Calculated properties

When the neutral Ge vacancy in AuBaGe2In (space group I4mm) (simulation box of 25 atoms) is calculated with r²SCAN, the average outward movement of the atoms coordinating the defect site is 0.075 Å and the maximum host-atom displacement is 0.180 Å.
When a neutral Pd vacancy in CsPdTe (space group C2/m) (36-atom cell) is calculated with r²SCAN, the average outward movement of the atoms coordinating the defect site is -0.028 Å and the maximum host-atom displacement is 0.217 Å.
When a neutral As-on-P antisite defect in As4Ba3P2Sr3 (space group P-62m) (simulation box of 36 atoms) is calculated with r²SCAN, the average outward movement of the atoms coordinating the defect site is 0.059 Å and the maximum host-atom displacement is 0.059 Å.
When the neutral Sn vacancy (site 3 of 3) in AgBa2Ir3Sn4 (space group P-4m2) (simulation box of 30 atoms) is calculated with r²SCAN, the average outward movement of the atoms coordinating the defect site is -0.224 Å and the maximum host-atom displacement is 1.007 Å.
When the neutral As vacancy in AsBiCs2Sr2 (space group P4mm) (simulation box of 24 atoms) is calculated with HSE, the average outward movement of the atoms coordinating the defect site is 0.020 Å and the maximum host-atom displacement is 0.269 Å.
We ran r²SCAN on the neutral Cd vacancy (next to 2 S and 2 Se) in Cd3S3Se2Zn2 (space group Imm2) (simulation box of 30 atoms) and found that its average outward movement of the atoms coordinating the defect site is -0.409 Å and its maximum host-atom displacement is 0.826 Å.
We ran r²SCAN on the neutral Mg vacancy in Ir4Mg3Zr (space group Im-3m) (simulation box of 32 atoms) and found that its average outward movement of the atoms coordinating the defect site is -0.042 Å and its maximum host-atom displacement is 0.071 Å.
We ran r²SCAN on a neutral Sb-on-In antisite defect (next to 1 As and 3 Sb) in Al4AsIn2Sb5 (space group P1) (simulation box of 24 atoms) and found that its average outward movement of the atoms coordinating the defect site is 0.127 Å and its maximum host-atom displacement is 0.334 Å.
When the neutral Ga vacancy (site 5 of 5) in AlAs2Ga5Sb4 (space group Cm) (simulation box of 36 atoms) is calculated with r²SCAN, the average outward movement of the atoms coordinating the defect site is -0.268 Å and the maximum host-atom displacement is 0.395 Å.
When a neutral Al vacancy in Zr3W3Al2C4 (space group P-3m1) (48-atom cell) is calculated with r²SCAN, the average outward movement of the atoms coordinating the defect site is -0.004 Å and the maximum host-atom displacement is 0.045 Å.
We ran GGA-PBEsol on the neutral Ir vacancy in Co3Ir3Ru (space group P63/m) (simulation box of 28 atoms) and found that its average outward movement of the atoms coordinating the defect site is -0.034 Å and its maximum host-atom displacement is 0.061 Å.
We ran r²SCAN on a neutral Hf-on-Ir antisite in Ca2HfIr3 (space group P63/mmc) (36-atom cell) and found that its average outward movement of the atoms coordinating the defect site is 0.044 Å and its maximum host-atom displacement is 0.226 Å.
We ran r²SCAN on a neutral Cd-on-Hg antisite in Cd2HgSe3 (space group P21) (24-atom cell) and found that its average outward movement of the atoms coordinating the defect site is -0.018 Å and its maximum host-atom displacement is 0.023 Å.
When a neutral Mn-on-Pd antisite defect (site 5 of 5) in Mn3Pd12Sb (space group P4/mmm) (simulation box of 32 atoms) is calculated with r²SCAN, the average outward movement of the atoms coordinating the defect site is 0.009 Å and the maximum host-atom displacement is 0.157 Å.
When the neutral In vacancy (8-fold site) in In5La9Ru4 (space group I4/mmm) (simulation box of 36 atoms) is calculated with r²SCAN, the average outward movement of the atoms coordinating the defect site is -0.080 Å and the maximum host-atom displacement is 0.302 Å.
When the neutral P vacancy in BGaNP (space group Pmc21) (simulation box of 32 atoms) is calculated with r²SCAN (remark: doubtful: the result may have an error that comes from the set-up or the analysis), the average outward movement of the atoms coordinating the defect site is 0.319 Å.
We ran r²SCAN on the neutral Cu vacancy in Cu2MgPtSc4 (space group R-3m) (simulation box of 32 atoms) and found that its average outward movement of the atoms coordinating the defect site is 0.012 Å and its maximum host-atom displacement is 0.101 Å.
We ran r²SCAN on a neutral Cu vacancy (site 2 of 3) in CaAg2Cu9 (space group C2/m) (36-atom cell) and found that its average outward movement of the atoms coordinating the defect site is -0.005 Å and its maximum host-atom displacement is 0.192 Å.
When the neutral Zr vacancy in Ge6Ru7Zr4 (space group Im-3m) (simulation box of 34 atoms) is calculated with r²SCAN, the average outward movement of the atoms coordinating the defect site is -0.060 Å and the maximum host-atom displacement is 0.114 Å.
When a neutral N-on-P antisite in Ga4AlN4P (space group Imm2) (50-atom cell) is calculated with r²SCAN, the average outward movement of the atoms coordinating the defect site is -0.285 Å and the maximum host-atom displacement is 0.288 Å.
When a neutral O vacancy (site 3 of 3) in BaV2O6 (space group C2/m) (27-atom cell) is calculated with GGA-PBEsol, the average outward movement of the atoms coordinating the defect site is 0.285 Å and the maximum host-atom displacement is 0.404 Å.
When a neutral Co-on-Mo antisite defect in AlCo5MoTa (space group Amm2) (simulation box of 32 atoms) is calculated with r²SCAN (remark: doubtful), the average outward movement of the atoms coordinating the defect site is -0.037 Å and the maximum host-atom displacement is 0.104 Å.
We ran r2SCAN+D3(BJ) on the neutral I vacancy (site 2 of 2) in I2OTh (space group R3m) (simulation box of 28 atoms) and found that its average outward movement of the atoms coordinating the defect site is -0.037 Å and its maximum host-atom displacement is 0.212 Å.
We ran r²SCAN on the neutral Ag vacancy (site 2 of 9) in Ag9Cu3Sn4 (space group Pm) (simulation box of 32 atoms) and found that its average outward movement of the atoms coordinating the defect site is -0.032 Å and its maximum host-atom displacement is 0.236 Å.